Computed values

Compound, Space group, Functional, Volume per atom [A^3/atom]
tetragonal MgHg2ZnTe4, P-4m2, HSE06, 33.3
orthorhombic ZrUS2Se2, Pmn2_1, r²SCAN, 20.8